Calculated properties

DFT (r2SCAN) run on Li4SmTl3 (#9) finished: atomic volume = 21.3 Å³/atom
r2SCAN+rVV10 run on LiScBr4 (#26) finished: atomic volume = 26.5 Å³/atom
DFT (r2SCAN) run on NbV6Os (#200) finished: atomic volume = 14.1 Å³/atom
r2SCAN+rVV10 run on Be2Ti2ON2 (#166) finished: atomic volume = 8.1 Å³/atom